Simulation summary

Crystal & Symmetry & Case & Functional & Remark & Result \\
\hline
TaSi15B8P8 & C2 & (221) surface & r2SCAN & may be polar & specific surface energy 1.56 J m-2 \\
ferroelectric lithium metatantalate(11-20) & No. 161 & - & RPBE & on (11−20), next to O and Ta & dissociative adsorption barrier of gas-phase H2 (RPBE) 0.39 eV; ETS for H2 dissociation in RPBE 0.39 eV \\
Bi15AlO24 & P1 & - & HSE06 with spin-orbit coupling & - & Eg (HSE06+SOC) 3.15 eV; spin splitting at the top of the valence band with the HSE06 hybrid functional 0.000 meV; coefficient of the k-linear term in the valence-band-edge spin splitting calculated with HSE06 0.08 eV Å; relative weight of the Rashba component in the HSE06 valence-band-edge spin texture 20 %; proportion of spin along one axis at the top of the valence band (HSE06 functional) 94 %; overall weight of one spin axis in the VB-edge spin texture with the HSE06 hybrid functional 94 % \\
orthorhombic MgWB & No. 63 & - & r2SCAN & - & density 9.03 g/cm^3; ΔE vs. competing phases 134 meV atom⁻¹; D(EF) 0.31 per eV per atom \\